Simulation summary

tetragonal Fe<sub>4</sub>IrPd<sub>3</sub> (space group P4/mmm)
functional: PBEsol+DMFT
maximum dynamically screened moment of a d shell in the paramagnetic state: 2.819 μB
maximum equal-time d-shell moment: 2.952 μB

hexagonal V<sub>4</sub>GaC<sub>2</sub>As (space group P-6m2)
functional: PBEsol+DMFT
maximum dynamically screened moment of a d shell in the paramagnetic state: 0.130 μB
maximum equal-time d-shell moment: 1.791 μB
quasiparticle mass enhancement: 1.199

rhombohedral Mn<sub>2</sub>V<sub>3</sub>GaS<sub>8</sub> (space group R-3m)
functional: PBEsol+DMFT
remark: not the ground state
maximum dynamically screened moment of a d shell in the paramagnetic state: 4.259 μB
maximum equal-time d-shell moment: 4.334 μB

orthorhombic Mn<sub>4</sub>FeCo<sub>3</sub> (space group Pmmm)
functional: PBEsol+DMFT
maximum dynamically screened moment of a d shell in the paramagnetic state: 3.071 μB
maximum equal-time d-shell moment: 3.346 μB